Within RPBE + transition-state theory with r2SCAN vibrations, PdSi [Pnma] (stoichiometric crystal) (remark: the same calculation in r2SCAN missed its lab check on diffusion in compounds; a lower path may exist) is found to have an Ea of the net-transport (non-tracer) diffusivity of Pd along a at 300 °C of 2.18 eV, a log10 of the mass-transport (non-tracer) diffusion coefficient of Pd along the a axis in cm²/s at 100 °C of -31.4, a log10 of the mass-transport (non-tracer) diffusion coefficient of Pd along the a axis in cm²/s at 300 °C of -21.1 and a log10 of the mass-transport (non-tracer) diffusion coefficient of Pd along the a axis in cm²/s at 400 °C of -18.2.